Compound & Case & Theory & Remark & Result \\
\hline
an isolated pair of neutral K and Ca atoms & lowest electronic state found, head-on collision, by centre-of-mass energy & scalar-relativistic MP2 & not checked against measurements & distance of closest approach (at 1000 eV) 0.4738 Å; distance of closest approach (at 3000 eV) 0.308 Å \\
isolated neutral B–Ir diatomic system & energies in the center-of-mass system, collision at zero impact parameter, lowest state found & scalar-relativistic MP2 & not checked against measurements; lacks spin-orbit coupling, which matters here & distance of closest approach (at 1 eV) 1.295 Å; distance of closest approach (at 3 eV) 1.258 Å; distance of closest approach (at 10 eV) 1.166 Å; distance of closest approach (at 30 eV) 1.022 Å; distance of closest approach (at 100 eV) 0.820 Å; distance of closest approach (at 300 eV) 0.618 Å \\
an isolated pair of neutral Hf and Bi atoms & lowest electronic state found, head-on collision, by centre-of-mass energy & scalar-relativistic ωB97M-V & not checked against measurements & distance of closest approach (at 300 eV) 1.033 Å; distance of closest approach (at 1000 eV) 0.783 Å; distance of closest approach (at 3000 eV) 0.591 Å \\
an isolated pair of neutral Sn and Te atoms & lowest electronic state found, head-on collision, by centre-of-mass energy & scalar-relativistic LDA & not checked against measurements & distance of closest approach (at 1000 eV) 0.734 Å; distance of closest approach (at 3000 eV) 0.529 Å \\